Computed values

| Crystal | Symmetry | Method | ε2^inter(0.5 eV) | ε2^inter(0.75 eV) | ε2^inter(1 eV) | ε2^inter(1.25 eV) | ε2^inter(1.5 eV) | ε2^inter(2 eV) |
|---|---|---|---|---|---|---|---|---|
| Cu₂SiSr | R-3m | r2SCAN meta-GGA | 4.8 | 8.1 | 15 | 22 | 15 | 15 |